Compound, Case, Method, V per cation [Å^3]
rs-Al0.67Sc0.33N with 4.17 cation% Zn and 4.17 cation% Ti, "σ = 0, single SQS configuration, Al28Sc16Ti2Zn2N48", r²SCAN+rVV10, 18.94